Simulation summary

1. W2MoSi6 in Fmmm: r2SCAN (remark: doubtful) N(E) within ~0.2 eV of E_F 0.072 states/eV per atom
2. TaW2MoSe8 in Pmm2, -2% biaxial strain in the (010) plane: PBE+D3(BJ) elastic strain energy 11.79 meV atom⁻¹, mean in-plane stress σ_∥ (positive = tensile) -4.789 GPa